First-principles data

LuTaAs₂ in P6₃/mmc, #194 by DFT-PBEsol (remark: without LO-TO splitting) -> highest phonon wavenumber at q = 0 (without LO–TO splitting) 248 1/cm
CdHgZn₂Te₄ in Cm, #8 by SevenNet-0 (machine-learned potential) -> mean atomic volume 33 Å³/atom